Si(001)-2×1, clean, simulated with four surface dimers per cell, neutral Pb atom on Si's site, cell cross-section 1.18 nm² parallel to the surface | RPBE//r²SCAN+rVV10 (remark: r2SCAN+rVV10 missed its lab check) | E(layer 6) − E(layer 9): -0.04 eV